When Lu on Hf's site next to Ta on Hf's site in monoclinic HfO2 in P21/c (charge +1, spin 1/2, about C1 symmetry, nucleus: O with 1 Ta at 1.91 Å, 1 Hf at 2.19 Å and 1 Lu at 2.20 Å, 2.85 Å from the atom with the most spin) is calculated with HSE06, the principal ¹⁷O hyperfine value (smallest in size) is -0.79 MHz, the principal ¹⁷O hyperfine value (middle in size) is -1.11 MHz, the principal ¹⁷O hyperfine value (largest in size) is -14.7 MHz and the core-polarization part of the isotropic ¹⁷O hyperfine coupling is 3.73 MHz.